compound, space group, case, theory, remark, result
orthorhombic Al3GaInN5, Imm2, "neutral Ga-on-In antisite defect, 50 atoms/cell", hybrid DFT (HSE06), -, computed widest gap near the Fermi level 3.389 eV; computed gap between filled and empty levels 3.389 eV
monoclinic Ti2SrO5, C2, "neutral O-site vacancy (site 5 of 8), 48 atoms/cell", hybrid DFT (HSE06), -, computed widest gap near the Fermi level 2.168 eV; computed gap between filled and empty levels 1.518 eV; net spin moment of the cell 2 μB; largest spin moment on one atom 0.743 μB
La3AgO6, P2/m, "Ra substituting for La (6-fold site), 1 in 12", r2SCANh, doubtful: the cell isn't fully relaxed, computed widest gap near the Fermi level 1.677 eV; computed gap between filled and empty levels 0.457 eV; net spin moment of the cell 1 μB; largest spin moment on one atom 0.220 μB
Ga4TiO8, P-1, "S substituting for O (next to 3 Ga), 1 in 16", DFT (r2SCAN), -, computed widest gap near the Fermi level 2.773 eV; computed gap between filled and empty levels 2.773 eV
In5GaP4Sb2, Cm, "Pb substituting for In (site 2 of 5), 1 in 15", hybrid DFT (HSE06), -, computed widest gap near the Fermi level 0.221 eV; computed gap between filled and empty levels 0.000 eV
rhombohedral TiIn2ZnO6, R3, "N substitutional on O (3-fold site), 1 out of 24", DFT (r2SCAN), -, computed widest gap near the Fermi level 1.422 eV; computed gap between filled and empty levels 1.270 eV
Rb2AgCrCl6, R-3, "S substituting for Cl, 1 in 18", DFT (r2SCAN), doubtful, computed widest gap near the Fermi level 0.533 eV; computed gap between filled and empty levels 0.381 eV
brownmillerite-type Al2Ca2O5, -, "Ag substitutional on Al (6-fold site), 12.5% Ag-doped", DFT (PBEsol), -, computed widest gap near the Fermi level 2.437 eV; computed gap between filled and empty levels 1.149 eV
monoclinic Al7P2As5, Cm, "neutral As-site vacancy (site 4 of 5), 42 atoms/cell", r2SCAN+D3(BJ), -, computed widest gap near the Fermi level 0.722 eV; computed gap between filled and empty levels 0.502 eV
cubic Cs3TeO4F, P-43m, -, hybrid DFT (HSE06), -, computed widest gap near the Fermi level 5.119 eV; computed gap between filled and empty levels 5.119 eV
hexagonal CaP, P-62m, -, hybrid DFT (HSE06), -, computed widest gap near the Fermi level 1.006 eV; computed gap between filled and empty levels 1.006 eV
tetragonal Ga2S2Te, I4_1md, "P substitutional on S, 1 out of 12", DFT (PBEsol), doubtful, computed widest gap near the Fermi level 1.622 eV